First-principles data

With RPBE on r²SCAN geometries, we obtain for Rh substituting for Nb in amorphous NbN (averaged over sites) (remark: not checked against measurements; a learned potential made the glass; sites were chosen for an easy hop of the host's atom) a binding energy to a neighboring Nb vacancy (positive = attractive) of -0.13 eV.